{"formula": "Al(CH₃)₂* → Al(CH₃)* + CH₃* on Al/Ni-terminated NiAl(110)", "xc": "RPBE//rev-vdW-DF2", "reaction barrier measured from the adsorbed reactant [eV]": 0.56}
{"formula": "CaCu4In", "sg": "F-43m", "xc": "TASK", "remark": "not checked against measurements", "total Fermi surface area, summed over both spins [Å⁻²]": 25.8, "Fermi velocity averaged over the Fermi surface [×10⁵ m/s]": 6.68, "N(E_F) [states/(eV atom)]": 0.443}